| Formula | Space group | Case | Method | Remark | Result |
|---|---|---|---|---|---|
| Heusler Cu2HfAl | - | - | DFT (PBEsol) | not checked against measurements | (ħω_p)² 32.5 eV² |
| ordered InAs0.25P0.75 | P-43m | Mg_i defect, chemically ordered alloy | HSE06 hybrid DFT | - | nearest-neighbour distance d_NN of Mg (neighbour: P), charge +2 2.54 Å |
| gaseous InCl2(OH) | - | name: dichloro(hydroxo)indium | CCSD(T)//ωB97X-D3(BJ) | not checked against measurements | vertical IP 11.77 eV; adiabatic ionization energy (AIE) 10.74 eV; VEA 0.89 eV; EA_ad 2.07 eV; vertical detachment energy of the anion 3.20 eV |
| amorphous Si3N4 with 4.3×10¹⁴ cm⁻² NH2 and 4.3×10¹⁴ cm⁻² NH | - | reaction N-[C6H12BO2]* + MoO2Cl2 → N-MoOCl2(O[C6H12BO2])* at a full inhibitor layer of pinacolborane (bound by HBpin + H* → BC6H12O2* + H2; 1.7 per nm²), less one molecule per cell,, lateral cell area 1.16 nm², under 10 Pa of gas | transition-state theory on optB88-vdW//r2SCAN+rVV10 | not checked against measurements; its edge-sharing tetrahedra may be unusually reactive; one patch of a glass that a learned potential made; the product can fall back, so it assumes a further step that takes 1 s; the slab has a lower form; with estimated vibrations | log10 of the site-normalized net reaction rate in s⁻¹ at 250 °C, with competing channels neglected -8.5; log10 of the site-normalized net reaction rate in s⁻¹ at 400 °C, with competing channels neglected -5.5; log10 of the site-normalized net reaction rate in s⁻¹ at 550 °C, with competing channels neglected -6.0 |
| substitutional F at the O site in a-InGaZnO with In:Ga:Zn = 1:3:2 | - | O site originally coordinated by two Ga at 1.82 and 1.88 Å and one Zn at 1.94 Å | HSE06 hybrid DFT | a learned potential made the glass; not checked against measurements; one site in one model | energy of reaction of ½F2 with the oxygen vacancy of charge 0 to give a filled site of charge +1 (Fermi level at the bottom of the conduction band, negative if energetically favourable) -3.84 eV; energy of reaction of ½F2 with the oxygen vacancy of charge +2 to give a filled site of charge +1 (Fermi level at the bottom of the conduction band, negative if energetically favourable) -5.17 eV |
| pristine (111) face of Cu2O | - | ordered monolayer of the thiol C6H6S (R-SH → RS* + H*, R = phenyl, H* on a surface anion), molecular coverage 4.84 nm⁻², 3 per periodic cell | rev-vdW-DF2 | not checked against measurements; a non-stoichiometric surface may be more stable; the molecules pull a cation off the surface, and may etch it | grafting energy per molecule from the vapour onto the ungrafted surface (favourable when negative) -1.91 eV; areal reaction energy ΔE/A (uncoated surface and gas as reference, ΔE < 0 favorable) -9.2 eV/nm² |
| the Al-terminated θ-CuAl2(110) / about 10 Å of melt-quenched TaN / Al-terminated θ-CuAl2(110) junction | - | the lowest in energy of 3 small samples, listed from the bottom up, close-packed rows parallel | DFT (PBEsol) | the same calculation in r2SCAN missed its lab check; a learned potential made the glass | W_sep,rigid at the weakest cut 2.65 J/m^2; relaxed separation work at the cut weakest under rigid separation 2.48 J/m^2; rigid work of separation (between the lower CuAl2 and the TaN) 3.54 J/m²; rigid work of separation (between the TaN and the upper CuAl2) 3.96 J/m² |
| 4H-SiC | P6_3mc | N_C–P_C complex, 4H polytype, charge 0, Cs symmetry, atom: the defect's N, with 4 Si as neighbours | r2SCAN meta-GGA | - | Einstein frequency along the stiffest axis (all other atoms fixed) 684 cm^-1; Einstein wavenumber along the intermediate principal axis (all other atoms fixed) 531 cm^-1; lowest principal Einstein frequency of the atom with the rest of the lattice held fixed 485 cm^-1 |
| amorphous In-Ga-Zn-O (In:Ga:Zn = 5:1:3) | - | In atom (neighbours O at 2.10, 2.18, 2.19, 2.20, 2.24 and 2.35 Å; nearest metal In at 3.12 Å; 2.69 Å from the defect) at interstitial H (charge 0; as H on metal; nearest metals Zn at 1.8 Å, In at 2.0 Å, In at 2.7 Å, Zn at 2.9 Å and Zn at 3.6 Å) | HSE06 on r2SCAN geometries | a learned potential made the glass; the structure isn't a minimum in HSE06; this form is never the stable one in HSE06 | l = 0 component of the spin population in the atom's PAW augmentation sphere -0.002 electrons; p-electron spin moment of the atom within its PAW sphere -0.002 electrons; d-projected spin population within the atomic PAW sphere -0.001 electrons |
| polar orthorhombic (Pca21) ZrO2 with Y on 6.25% of the cation sites and compensating vacancies on 1.56% of the O sites | - | clamped to the polar phase's (001) plane at -1% biaxial strain, in its own lowest orientation, one quasi-random Zr30Y2O63 cell | DFT (PBEsol) | not checked against measurements | smallest pseudocubic lattice constant 5.015 Å; intermediate pseudocubic lattice parameter 5.134 Å; largest pseudocubic lattice parameter 5.213 Å |
| Ba-substituted perovskite SrTiO3 (4 Ba on Sr sites per 8 formula units) | - | one quasi-random cell, (001) film at -1% biaxial strain, space group P42mc | DFT-LDA | not checked against measurements; for one orientation of the dopants | energy of the strained cell relative to the stress-free cell 8.4 meV per formula unit; mean in-plane stress σ_∥ (tension positive) -2.9 GPa |
| surface reaction SiH3OC(CH3)(CHC(CH3)(O))(ads) → acac(ads) + SiH3(ads) on IrSi(011) with Si termination (lattice parameters b < a < c) | - | acac: acetylacetonate | harmonic transition-state theory on r2SCAN+rVV10//rev-vdW-DF2 | the same calculation in rev-vdW-DF2 missed its lab check on barriers; a lower, chelated state may have been missed; the path may rise further; it probably has a faster way to split; only an estimate, as no saddle converged; further bonds break past the saddle | log10 of the forward rate coefficient in s⁻¹ at 200 °C 3.6; log10 of the forward rate coefficient in s⁻¹ at 300 °C 5.3; log10 of the forward rate coefficient in s⁻¹ at 400 °C 6.6 |
| AlN | P6_3mc | Ge_N at the inversion domain boundary with the IDB* structure on the (10-10) plane, in the q = -1 charge state | r2SCAN meta-GGA | not checked against measurements | E_seg at the site nearest the fault plane, negative for binding 0.010 eV; ΔE_seg (most favorable site near the fault, negative = segregation favored) -0.013 eV |
| gaseous IBr | - | name: iodine monobromide | B2GP-PLYP-D3(BJ)//ωB97X-D3(BJ) | not checked against measurements; probably a little low, as the bonds to iodine come out too short | VEA 1.42 eV; vertical detachment energy of the anion 3.35 eV |
| free-standing ZrO2 slab (parent phase: polar orthorhombic Pca21, orientation: (001), cation layers: 6) | - | polar direction [001], N substituting for lattice O (positive face) and adsorbed H⁺ (negative face), each at 1 per 27 Å² cell | PBEsol on r2SCAN+rVV10 geometries | not checked against measurements | surface formation energy (mean of both faces, relative to the crystal and free NH3 and H2O at 0 K) 2.11 J/m^2; energy above the monoclinic bulk (space group P21/c), with NH3 and H2O referenced to the free molecules at 0 K 638.9 meV per cation; energy of the parent bulk crystal relative to the bulk monoclinic (P21/c) phase 52.3 meV per cation |
| clean NiSi(010) (Pnma setting, b the shortest axis) | - | Ru atom (in C10H10Ru; bonded to H and 9 C, and to Si of the surface) of reacted RuCp2 (rearranged), at a coverage of 0.89/nm² | PBEsol ΔSCF on r2SCAN+rVV10 geometries | its lab check passed, but had no case like this; the thin slab distorts; the surface is metastable, as it has a lower form; its calibration, in a metal, may not carry over; other products may be lower; less sure for a transition metal in a compound | Ru 3d5/2 core-electron binding energy (CEBE) from E_F on a scale anchored to one measured line 280.89 eV |
| 3R-MoS2 | R3m | interstitial Ta | HSE06 hybrid DFT | a lower state may be missing; spin-orbit coupling matters here, and is left out; a less sure level; may be too deep; less sure for a partly filled d or f shell; this method missed its lab check | (1+/0) level relative to the valence band maximum 1.18 eV; (1+/0) level's depth below the conduction band minimum 0.16 eV |
| As-doped stepped Ir(211) (one dopant atom on the Ir site 2.2 Å below the surface) | - | - | r2SCAN+rVV10 on rescaled rev-vdW-DF2 geometries | the same calculation in rev-vdW-DF2 missed its lab check on pure metals | formation energy of substitutional As at the Ir site relative to AsH3(g) − 3/2 H2(g) and Ir(s) 0.49 eV; energy of the impurity at this site relative to the same kind of site 4.6 Å deep (negative means more stable here) -0.52 eV |
| isolated system of one neutral argon atom and one neutral tin atom | - | most stable electronic state found, E = 0 for the dissociated atoms | scalar-relativistic CCSD(T) | not checked against measurements | two-body interaction energy at 0.25 Å separation 9403.1 eV; two-body interaction energy at 0.3 Å separation 6283.1 eV; two-body interaction energy at 0.35 Å separation 4255.8 eV; two-body interaction energy at 0.4 Å separation 2989.6 eV; two-body interaction energy at 0.45 Å separation 2173.1 eV; two-body interaction energy at 0.5 Å separation 1624.6 eV |
| ruthenium (0001) surface with adsorbed Al(CH3) | - | surface cell area 1.02 nm² | optB88-vdW//rev-vdW-DF2 | not checked against measurements; lies above a mixture of thinner and denser layers in rev-vdW-DF2 | mean energy of formation per adsorbate from Al(s), CH4(g) and H2(g) at 2.9 per nm² -1.25 eV; mean energy of formation per adsorbate from Al(s), CH4(g) and H2(g) at 3.9 per nm² -1.31 eV |
| amorphous In-Ga-Zn oxide (In:Ga:Zn = 2:1:1) | - | In atom (with a share of the trapped electrons; neighbours O at 2.12, 2.18, 2.20 and 2.33 Å; nearest metal In at 2.98 Å; 1.92 Å from the defect) at an O vacancy (charge 0; the missing O was bonded to 4 In; nearest metals In at 1.7 Å, In at 1.9 Å, In at 2.4 Å, In at 2.7 Å and In at 3.6 Å) | r2SCAN ΔSCF | not checked against measurements; a learned potential made the glass | In 3d BE shift vs. mean In BE of the defect-free film 0.01 eV |
| RhAl | Pm-3m | V_Al–O complex | PBEsol on rescaled r2SCAN geometries | not checked against measurements | log₁₀ c_v for 50% O trapping at 100 °C (c_v in vacancies per host atom) -8.9; log₁₀ c_v for 50% O trapping at 400 °C (c_v in vacancies per host atom) -5.5; log₁₀ c_v for 50% O trapping at 800 °C (c_v in vacancies per host atom) -3.9 |
| (101)[010] STGB in C11b MoSi2 | - | - | r2SCAN meta-GGA | not checked against measurements; the cut leaves faces that lie above the crystal's plain ones | work of separation (W_sep) 4.85 J/m^2 |
| amorphous In-Ga-Zn-O (In:Ga:Zn = 2:1:3) | - | In atom (neighbours O at 2.04, 2.05, 2.20, 2.24 and 2.34 Å; nearest metal In at 3.21 Å; 2.52 Å from the defect) at an O vacancy (charge +2; the missing O was bonded to 2 In and 2 Zn; nearest metals Zn at 2.5 Å, Zn at 2.5 Å, In at 2.5 Å, In at 3.0 Å and Zn at 3.1 Å) | r2SCAN meta-GGA | not checked against measurements; a learned potential made the glass; without the cell's charged background, about 0.2 eV higher per unit of positive charge; with the core hole its sign may differ | initial-state contribution to the In 1s binding energy shift from the average over In atoms in the defect-free film 0.59 eV; In 1s BE shift (initial state only, same atom, defective minus pristine) 0.68 eV |
| dried a-SiO2 with strained, exposed Si atoms and 1.4 free OH groups per nm² | - | N atom (bonded to 2 H and C, and to Si of the surface) of intact adsorbed BuNH2, at a coverage of 0.69/nm² | r2SCAN ΔSCF on r2SCAN+rVV10 geometries | its lab check passed, but had no case like this; one small patch, and a learned potential made the glass; the surface is metastable, as it has a lower form | N 1s core-level binding energy (CLBE, from the surface's pre-adsorption vacuum level, aligned to one measured peak) 407.47 eV |
| amorphous Al2O3 with 7.2×10¹⁴ OH/cm² | - | reaction Mo(CO)6 → Mo(CO)5* + CO at a full inhibitor layer of butylamine (bound by BuNH2 + OH* → C4H10N* + H2O; 3.6 per nm²), 1.11 nm² supercell | ωB97M-V//r2SCAN+rVV10 | not checked against measurements; one patch of a glass that a learned potential made; the separated products may be too high; the slab has a lower form | ΔE_r for non-interacting reactants going to non-interacting products 0.54 eV |
| zinc-blende InP | F-43m | Er on In's site, neutral, 1e20 defects/cm³ | HSE06 (partly with r2SCAN force constants) + T-matrix and Boltzmann transport | the same calculation in r2SCAN missed its lab check | avg. phonon-defect scattering rate (ΔM only, f = 0.5 THz) 0.010 ns⁻¹; avg. phonon-defect scattering rate (ΔM only, f = 1 THz) 0.27 ns⁻¹; avg. phonon-defect scattering rate (ΔM only, f = 1.5 THz) 4.6 ns⁻¹; avg. phonon-defect scattering rate (ΔM only, f = 2 THz) 18 ns⁻¹; avg. phonon-defect scattering rate (ΔM only, f = 3 THz) 9.4 ns⁻¹ |
| hexagonal La2O3 | P-3m1 | Ni_i defect, using elemental reference phases for the atomic chemical potentials | r2SCAN with HSE06 band edges | a lower state may be missing; not checked against measurements | formation energy for E_F in the middle of the band gap 2.85 eV; lowest-formation-energy charge state at midgap 1 e |
| a single Ru adatom on Cu(111) with a quarter monolayer of S | - | - | transition-state theory on PBEsol | not checked against measurements; a lower route may have been missed; functionals disagree on its spin; the added element's arrangement is assumed; the prefactor is assumed, and may be tenfold off | site-to-site jump frequency per path along the easiest direction at 25 °C 0.0043 s⁻¹; site-to-site jump frequency per path along the easiest direction at 100 °C 6.0 s⁻¹; site-to-site jump frequency per path along the easiest direction at 250 °C 25000 s⁻¹; site-to-site jump frequency per path along the easiest direction at 400 °C 2.7e+06 s⁻¹ |
| Ba-doped, O-deficient tetragonal ZrO2 (P42/nmc) with Ba on 3.12% of cation sites and compensating vacancies on 1.56% of O sites | - | polar-phase (111) in-plane lattice, ε_∥ = -1%, this phase in its lowest-energy epitaxial orientation, single quasirandom Zr31BaO63 supercell | DFT (PBEsol) | the same calculation in r2SCAN+rVV10 missed its lab check | film energy relative to the polar orthorhombic phase (Pca2_1) film 16.1 meV per formula unit |
| polycrystalline θ-CuAl2 interconnect line with no liner | - | aspect ratio 2, 295 K, diffuse walls, grain length = line width | r2SCAN + a Boltzmann-Landauer line model | not checked against measurements; some of the line model's inputs missed their lab checks; the comparison may favor copper; the grain boundaries' resistance may not be converged | resistance relative to a 2 nm-lined Cu line at a trench width of 10 nm 0.940; resistance relative to a 2 nm-lined Cu line at a trench width of 20 nm 1.73; resistance relative to a 2 nm-lined Cu line at a trench width of 50 nm 2.46 |
| gaseous tris(dimethylamino)phosphine (P(NMe2)3) | - | P atom (bonded to 3 N), isolated molecule | HSE06 ΔSCF on r2SCAN+rVV10 geometries | - | binding energy E_b of the phosphorus 2p3/2 level with respect to the vacuum level on a scale anchored to one measured peak 136.49 eV; P 2p3/2 BE shift from P with 3 bonded H neighbors in PH3 vapor -0.55 eV |